Crystal	System	Theory	Remark	Result
amorphous indium gallium oxide with an atomic In:Ga ratio of 2:1	O atom (bonded to 3 In and 1 Ga; 3.21 Å from the defect) at an O vacancy (charge +2; the missing O was bonded to 3 In; nearest metals In at 2.2 Å, In at 2.3 Å, In at 2.5 Å, In at 3.4 Å and In at 3.4 Å)	r²SCAN	such values missed their lab check; a learned potential made the glass	¹⁷O C_Q 2.03 MHz; asymmetry parameter η of the electric field gradient tensor 0.66
a-In–Ga–Zn–O with cation ratio In:Ga:Zn = 2:1:3	O atom (bonded to 4 Zn; 3.61 Å from the defect) at an O vacancy (charge +2; the missing O was bonded to 2 Ga and 1 Zn; nearest metals Ga at 1.4 Å, Zn at 2.2 Å, Ga at 2.5 Å, Zn at 2.7 Å and Zn at 2.8 Å)	r²SCAN	such values missed their lab check; a learned potential made the glass; includes a lasting rearrangement of the glass	¹⁷O C_Q -2.73 MHz; asymmetry parameter η of the electric field gradient tensor 0.86
a-In–Ga–Zn–O with cation ratio In:Ga:Zn = 1:3:6	O atom (bonded to 1 In and 2 Zn; 2.91 Å from the defect) at an O vacancy with one H 2.9 Å away (charge -1; as H on metal; the missing O was bonded to 1 Ga and 3 Zn; the metals nearest to the vacant site are Zn at 1.7 Å, Ga at 1.7 Å, Zn at 1.7 Å, Zn at 2.6 Å and Zn at 2.9 Å)	LAK on r2SCAN geometries	such values missed their lab check; a learned potential made the glass; metals trap two of the electrons, and in HSE06 such forms are almost never as stable as charge +1	¹⁷O C_Q 4.64 MHz
amorphous Ga-Zn oxide (Ga:Zn = 1:1)	O atom (bonded to 2 Ga and 1 Zn; 3.66 Å from the defect) at interstitial H (charge +1; as a hydroxyl; nearest metals Ga at 2.4 Å, Ga at 2.5 Å, Zn at 2.8 Å, Zn at 2.8 Å and Ga at 3.0 Å)	LAK on r2SCAN geometries	such values missed their lab check; a learned potential made the glass	¹⁷O C_Q 5.24 MHz
am-In$_2$O$_3$	O atom (bonded to 4 In; 3.54 Å from the defect) at an O vacancy (charge +2; the missing O was bonded to 3 In; nearest metals In at 2.3 Å, In at 2.4 Å, In at 3.3 Å, In at 3.4 Å and In at 4.0 Å)	LAK on r2SCAN geometries	such values missed their lab check; a learned potential made the glass; includes a lasting rearrangement of the glass	¹⁷O C_Q 2.51 MHz
a-In–Ga–Zn–O with cation ratio In:Ga:Zn = 3:1:1	O atom (bonded to 4 In at 2.13 to 2.35 Å), defect-free, quenched sample 8	r2SCAN with semicore states	such values missed their lab check; a learned potential made the glass	¹⁷O C_Q 2.61 MHz
amorphous gallium zinc oxide with an atomic Ga:Zn ratio of 2:1	O atom (bonded to 2 Ga and 1 Zn; 2.99 Å from the defect) at interstitial H (charge -1; as H on metal; nearest metals Ga at 1.5 Å, Zn at 2.4 Å, Ga at 2.5 Å, Ga at 2.9 Å and Ga at 3.3 Å)	r²SCAN	such values missed their lab check; a learned potential made the glass; usually not the lowest form at this charge	¹⁷O C_Q 5.22 MHz; asymmetry parameter η of the electric field gradient tensor 0.31
amorphous indium zinc oxide with an atomic In:Zn ratio of 5:1	O atom (bonded to 4 In; 3.62 Å from the defect) at interstitial H (charge -1; as a hydroxyl; nearest metals In at 2.6 Å, In at 2.8 Å, In at 2.8 Å, In at 2.8 Å and In at 2.8 Å)	LAK on r2SCAN geometries	such values missed their lab check; a learned potential made the glass; it may ionize in a larger cell; metals trap two of the electrons, and in HSE06 such forms are almost never as stable as charge +1; includes a lasting rearrangement of the glass	¹⁷O C_Q 2.27 MHz
amorphous In-Ga-Zn oxide (In:Ga:Zn = 2:3:1)	O atom (bonded to 2 In, 1 Ga and 1 Zn; 2.93 Å from the defect) at interstitial H (charge -1; as a hydroxyl; nearest metals Ga at 2.3 Å, Ga at 2.3 Å, Ga at 2.7 Å, In at 2.8 Å and In at 2.9 Å)	LAK on r2SCAN geometries	such values missed their lab check; a learned potential made the glass; metals trap two of the electrons, and in HSE06 such forms are almost never as stable as charge +1	¹⁷O C_Q 2.57 MHz
amorphous InGaZnO4	O atom (bonded to 3 In and 1 Zn; 2.69 Å from the defect) at an O vacancy holding one H (charge -1; as H on metal; the missing O was bonded to 3 In and 1 Zn; nearest metals In at 2.1 Å, In at 2.1 Å, In at 2.4 Å, Zn at 2.4 Å and Zn at 3.0 Å)	LAK on r2SCAN geometries	such values missed their lab check; a learned potential made the glass; it may ionize in a larger cell; metals trap two of the electrons, and in HSE06 such forms are almost never as stable as charge +1	¹⁷O C_Q 2.06 MHz
amorphous gallium zinc oxide with an atomic Ga:Zn ratio of 1:2	O atom (bonded to 1 Ga and 3 Zn; 3.64 Å from the defect) at interstitial H (charge -1; as a hydroxyl; nearest metals Zn at 2.4 Å, Zn at 2.5 Å, Ga at 2.6 Å, Zn at 2.7 Å and Ga at 3.2 Å)	LAK on r2SCAN geometries	such values missed their lab check; a learned potential made the glass; the structure isn't a minimum in HSE06; metals trap two of the electrons, and in HSE06 such forms are almost never as stable as charge +1; includes a lasting rearrangement of the glass	¹⁷O C_Q 2.84 MHz
amorphous indium gallium oxide with an atomic In:Ga ratio of 1:5	O atom (bonded to 3 Ga at 1.85 to 1.93 Å) (the lower in coupling of 2 such), defect-free, quenched sample 8	LAK on r2SCAN geometries	such values missed their lab check; a learned potential made the glass	¹⁷O C_Q 5.02 MHz
a-In–Ga–Zn–O with cation ratio In:Ga:Zn = 1:2:1	O atom (bonded to 1 In, 1 Ga and 1 Zn; 2.74 Å from the defect) at an O vacancy holding two H (charge 0; as two H on metals; the missing O was bonded to 2 Ga and 1 Zn; nearest metals Zn at 1.7 Å, Ga at 1.9 Å, Ga at 2.1 Å, Ga at 3.1 Å and Zn at 3.3 Å)	HSE06 on r2SCAN geometries	such values missed their lab check; a learned potential made the glass	¹⁷O C_Q 5.28 MHz
amorphous In-Ga oxide (In:Ga = 1:1)	O atom (bonded to 2 In and 1 Ga; 3.22 Å from the defect) at an O vacancy (charge 0; the missing O was bonded to 2 In and 1 Ga; nearest metals Ga at 1.6 Å, In at 2.0 Å, In at 2.3 Å, In at 3.6 Å and In at 3.7 Å)	LAK on r2SCAN geometries	such values missed their lab check; a learned potential made the glass	¹⁷O C_Q 3.64 MHz
amorphous In-Ga-Zn oxide (In:Ga:Zn = 1:3:2)	O atom (bonded to 2 Ga and 2 Zn; 2.63 Å from the defect) at interstitial H (charge -1; as H on metal; nearest metals Ga at 1.6 Å, Zn at 2.3 Å, Zn at 2.4 Å, Ga at 2.7 Å and Zn at 3.1 Å)	r²SCAN	such values missed their lab check; a learned potential made the glass; usually not the lowest form at this charge	¹⁷O C_Q 3.25 MHz; asymmetry parameter η of the electric field gradient tensor 0.71
a-In–Ga–Zn–O with cation ratio In:Ga:Zn = 1:4:1	O atom (bonded to 3 Ga; 2.48 Å from the defect) at interstitial H (charge +1; as a hydroxyl; nearest metals Zn at 2.4 Å, Ga at 2.5 Å, Ga at 2.5 Å, In at 2.7 Å and In at 2.8 Å)	r²SCAN	such values missed their lab check; a learned potential made the glass	¹⁷O C_Q 4.65 MHz; asymmetry parameter η of the electric field gradient tensor 0.65
amorphous Ga-Zn oxide (Ga:Zn = 5:1)	O atom (bonded to 3 Ga at 1.86 to 1.95 Å), defect-free, quenched sample 3	LAK on r2SCAN geometries	such values missed their lab check; a learned potential made the glass	¹⁷O C_Q 5.62 MHz
amorphous indium gallium oxide with an atomic In:Ga ratio of 1:2	O atom (bonded to 2 In and 1 Ga; to 3 In and 1 Ga without the defect; 2.24 Å from the defect) at an O vacancy (charge +2; the missing O was bonded to 2 In and 1 Ga; nearest metals Ga at 2.2 Å, In at 2.5 Å, Ga at 2.5 Å, In at 2.9 Å and In at 3.5 Å)	r²SCAN	such values missed their lab check; a learned potential made the glass	¹⁷O C_Q 4.59 MHz; asymmetry parameter η of the electric field gradient tensor 0.29
a-In–Ga–Zn–O with cation ratio In:Ga:Zn = 4:1:1	O atom (bonded to 3 In and 1 Zn; 2.67 Å from the defect) at interstitial H (charge +1; as a hydroxyl; nearest metals Zn at 2.4 Å, Ga at 2.5 Å, In at 2.6 Å, In at 2.8 Å and In at 2.9 Å)	HSE06 on r2SCAN geometries	such values missed their lab check; a learned potential made the glass	¹⁷O C_Q -1.75 MHz
a-In–Ga–Zn–O with cation ratio In:Ga:Zn = 3:2:1	O atom (bonded to 3 Ga; 2.62 Å from the defect) at an O vacancy holding two H (charge 0; as two H on metals; the missing O was bonded to 2 In and 1 Ga; nearest metals Ga at 2.0 Å, In at 2.0 Å, In at 2.2 Å, Ga at 3.2 Å and Ga at 3.4 Å)	r²SCAN	such values missed their lab check; a learned potential made the glass	¹⁷O C_Q 4.37 MHz; asymmetry parameter η of the electric field gradient tensor 0.40
am-Ga$_2$O$_3$	O atom (bonded to 2 Ga; 2.67 Å from the defect) at interstitial H (charge -1; as a hydroxyl; nearest metals Ga at 2.3 Å, Ga at 2.3 Å, Ga at 2.4 Å, Ga at 2.5 Å and Ga at 2.9 Å)	HSE06 on r2SCAN geometries	such values missed their lab check; a learned potential made the glass; metals trap two of the electrons; includes a lasting rearrangement of the glass	¹⁷O C_Q -5.71 MHz
a-In–Ga–Zn–O with cation ratio In:Ga:Zn = 3:1:2	O atom (bonded to 2 In and 1 Ga; 3.59 Å from the defect) at an O vacancy (charge +2; the missing O was bonded to 2 In, 1 Ga and 1 Zn; nearest metals In at 1.9 Å, Ga at 2.0 Å, In at 2.6 Å, In at 2.9 Å and Zn at 3.2 Å)	HSE06 on r2SCAN geometries	such values missed their lab check; a learned potential made the glass; includes a lasting rearrangement of the glass; the sign means little, as η is near 1	¹⁷O C_Q -5.08 MHz
a-In–Ga–Zn–O with cation ratio In:Ga:Zn = 1:1:4	O atom (bonded to 1 In and 2 Zn; 3.07 Å from the defect) at an O vacancy (charge +2; the missing O was bonded to 1 In, 1 Ga and 2 Zn; nearest metals Zn at 2.6 Å, In at 2.6 Å, Ga at 2.7 Å, Zn at 2.8 Å and Ga at 3.2 Å)	LAK on r2SCAN geometries	such values missed their lab check; a learned potential made the glass	¹⁷O C_Q 5.03 MHz
amorphous gallium zinc oxide with an atomic Ga:Zn ratio of 1:5	O atom (bonded to 1 Ga and 3 Zn; 3.32 Å from the defect) at an O vacancy (charge 0; the missing O was bonded to 4 Zn; nearest metals Zn at 1.6 Å, Zn at 1.7 Å, Zn at 1.7 Å, Zn at 2.0 Å and Zn at 3.1 Å)	r²SCAN	such values missed their lab check; a learned potential made the glass	¹⁷O C_Q 3.23 MHz; asymmetry parameter η of the electric field gradient tensor 0.77
amorphous indium zinc oxide with an atomic In:Zn ratio of 2:1	O atom (bonded to 3 In; 3.44 Å from the defect) at an O vacancy holding one H (charge +1; as H on metal; the missing O was bonded to 3 In; nearest metals In at 2.0 Å, In at 2.3 Å, In at 2.4 Å, In at 3.1 Å and In at 3.2 Å)	LAK on r2SCAN geometries	such values missed their lab check; a learned potential made the glass; the structure isn't a minimum in HSE06	¹⁷O C_Q 5.28 MHz
amorphous indium gallium oxide with an atomic In:Ga ratio of 3:1	O atom (bonded to 3 In and 1 Ga; 3.86 Å from the defect) at an O vacancy (charge +2; the missing O was bonded to 2 In and 1 Ga; nearest metals Ga at 2.0 Å, In at 2.5 Å, In at 3.0 Å, In at 3.2 Å and Ga at 3.4 Å)	HSE06 on r2SCAN geometries	such values missed their lab check; a learned potential made the glass; includes a lasting rearrangement of the glass	¹⁷O C_Q 2.79 MHz
a-In–Ga–Zn–O with cation ratio In:Ga:Zn = 2:1:2	O atom (bonded to 1 In and 3 Zn; 3.49 Å from the defect) at an O vacancy holding two H (charge +2; as one H on metal and a hydroxyl; the missing O was bonded to 3 In and 1 Zn; nearest metals Zn at 1.9 Å, In at 2.1 Å, In at 2.2 Å, Ga at 3.7 Å and In at 3.8 Å)	HSE06 on r2SCAN geometries	such values missed their lab check; a learned potential made the glass	¹⁷O C_Q -1.76 MHz
a-In–Ga–Zn–O with cation ratio In:Ga:Zn = 5:1:6	O atom (bonded to 1 Ga and 3 Zn; 3.26 Å from the defect) at interstitial H (charge -1; as a hydroxyl; nearest metals Zn at 2.5 Å, Zn at 2.6 Å, Ga at 2.7 Å, In at 2.7 Å and In at 2.8 Å)	r²SCAN	such values missed their lab check; a learned potential made the glass; it may ionize in a larger cell; metals trap two of the electrons, and in HSE06 such forms are almost never as stable as charge +1; includes a lasting rearrangement of the glass	¹⁷O C_Q -3.49 MHz; asymmetry parameter η of the electric field gradient tensor 0.78
amorphous In-Zn oxide (In:Zn = 1:3)	O atom (bonded to 2 In and 2 Zn at 1.93 to 2.24 Å), defect-free, quenched sample 6	r2SCAN with semicore states	such values missed their lab check; a learned potential made the glass	¹⁷O C_Q 1.07 MHz